First-principles data

The (010) face of Al$_2$GaLi$_3$O$_6$ in C2/m (thickness t = 4.3 Å) was studied in PET-OMat-S (machine-learned potential), where its E$_{surf}$ equals 2.0 J m⁻².
Within DFT-r2SCAN, the (11$\bar{2}$0) face of AlBNP in P3m1 (thickness t = 6.3 Å) is found to have an E$_{surf}$ of 1.4 J m⁻².
Within DFT-PBE, the (0001) face of hexagonal Cl$_3$La (thickness t = 10.8 Å) is found to have an ionization potential (IP) of 6.9 eV.
Within DFT-PBEsol, the (010) surface of Zr2GaSb in Amm2 (7.7 Å film) is found to have an E$_{surf}$ of 1.9 J m⁻².
Within DFT (LDA), a neutral vacant N site (site 3 of 4) in N$_3$NbTi$_2$ in P$\bar{1}$ (24-atom simulation cell, with respect to the elemental phases) is found to have a defect formation enthalpy ΔH$_f$ of 2.8 eV.
Within rev-vdW-DF2, a two-dimensional (2D) nanosheet of GeIPSn in Pmn2$_1$ (2L) (remark: doubtful: the k-points may have missed a band edge, or a crossing of bands) is found to have an ionization potential (IP) of 5.4 eV.
Within DFT (LDA), a substitutional W impurity at the Ti site in CNNbTi in P3m1 (1 of 9 replaced) is found to have an a-axis lattice constant of 2.983 Å, a c of 5.212 Å, an average nearest-neighbor distance at the 6-coordinate dopant site of 2.126 Å and an atomic volume change ΔΩ/Ω$_0$ of 0.148 %.
A substitutional As impurity at the Te site (site 2 of 6) in InSb$_3$Te$_6$ in R3m (1 of 24 replaced) was studied in PBE+D3(BJ) (remark: doubtful), where its DOS near E$_F$ (about ±0.4 eV) equals 0.217 states/eV per atom.
Within HSEsol, a neutral vacant Ti site in MnSe$_3$Ti in P1 (30-site supercell) is found to have a net spin magnetic moment per cell of 0.990 μB and a highest spin moment of any atom of 4.150 μB.
Ta substituting for Nb in Ca2Nb2O7 in Fd-3m (1 in 8) was studied in DFT-PBEsol, where its a-axis lattice constant equals 10.41 Å, its average nearest-neighbor distance at the 6-coordinate dopant site equals 1.973 Å and its atomic volume change ΔΩ/Ω$_0$ equals 0.063 %.
Within vdW-DF-cx, the (100) face of O$_5$PTa in P4/nmm (thickness t = 6.5 Å) (remark: doubtful: it includes the strain energy of another functional's geometry) is found to have an E$_{surf}$ of 1.4 J m⁻².
Within DFT-r2SCAN, the (111) face of L12 Ni$_3$Pd (thickness t = 6.3 Å) (remark: doubtful: it includes the strain energy of another functional's geometry) is found to have an E$_{surf}$ of 1.7 J m⁻².
A substitutional Pb impurity at the Al site in AlGa$_2$InO$_6$ in R3 (1 of 4 replaced) was studied in DFT-PBEsol, where its ΔE$_{sub}$ equals 6.9 eV.
The (010) surface of In3GaAs2Sb2 in Cm (8.8 Å film) was studied in optB88-vdW, where its computed energy gap equals 0.8 eV.
The (110) surface of NbTaC2 in P4/mmm (11.2 Å film) was studied in DFT-PBEsol, where its DOS near E$_F$ (about ±0.2 eV) equals 0.352 states/eV per atom.
Within WC, the (11$\bar{2}$0) face of CuPt-type AlInP$_2$ (thickness t = 4.0 Å) (remark: doubtful: it includes the strain energy of another functional's geometry) is found to have an E$_{surf}$ of 0.7 J m⁻².